Calculated properties

When ScZr5N4 (C2/m) is calculated with DFT-r2SCAN, the fluorine adsorption energy calculated with the r²SCAN functional is -2.80 eV.
We ran DFT-r2SCAN on AgHfTi2Se6(0001) (P-31m) (slab: large) and found that its fluorine adsorption energy calculated with the r²SCAN functional is 0.10 eV.
We ran DFT-r2SCAN on the (0001) surface of Ir2Nb9N8 (R3m) and found that its fluorine adsorption energy calculated with the r²SCAN functional is 0.32 eV.
When ScHfGe4(100) (C2/m) (slab: large) is calculated with DFT-r2SCAN, the fluorine adsorption energy calculated with the r²SCAN functional is -2.03 eV.
We ran DFT-r2SCAN on Ti3PtAu2BN2(0001) (P-3m1) and found that its fluorine adsorption energy calculated with the r²SCAN functional is 0.76 eV.
When Ti6BN3(20-1) (P21/m) is calculated with DFT-r2SCAN, the fluorine adsorption energy calculated with the r²SCAN functional is -2.87 eV.
When Y3Cu2Al9(123) (Immm) is calculated with DFT-r2SCAN, the fluorine adsorption energy calculated with the r²SCAN functional is -2.45 eV.
We ran DFT-r2SCAN on Fe8AuB8(001) (Pmmn) (slab: large) and found that its fluorine adsorption energy calculated with the r²SCAN functional is 0.31 eV.
We ran DFT-r2SCAN on Zr4ON3(201) (Cmmm) and found that its fluorine adsorption energy calculated with the r²SCAN functional is -2.66 eV.
When Mo2GeCAs(0001) (P3m1) (slab: large) is calculated with DFT-r2SCAN, the fluorine adsorption energy calculated with the r²SCAN functional is -0.42 eV.
We ran DFT-r2SCAN on Ti2Au2N(0001) (P-3m1) (slab: large) and found that its fluorine adsorption energy calculated with the r²SCAN functional is -0.09 eV.
When Au2Hf3Zr4N6(0001) (R-3m) is calculated with DFT-r2SCAN, the fluorine adsorption energy calculated with the r²SCAN functional is -0.05 eV.
We ran DFT-r2SCAN on Ti2ZnN (Cmcm) (remark: −2.21 eV on another face) and found that its fluorine adsorption energy calculated with the r²SCAN functional is -1.67 eV.